Calculated properties

Task: estimate the rev-vdW-DF2 result for MoOCl<sub>4</sub> adsorbate on TiN(111) with a mixed O/O-H termination (2:1) that completely fills the next-layer N sites (molecularly adsorbed at 1.08 per nm²) (remark: an idealized termination; a bond of the surface opens).
Answer: shortest bond from adsorbate O to surface Ti 1.97 Å